Calculated properties

According to r2SCAN meta-GGA, W3Ta2Ti (P4/mmm, #123) has an ε2 at 3 eV excluding the intraband (Drude) term of 17 and an ε2 at 5 eV excluding the intraband (Drude) term of 20.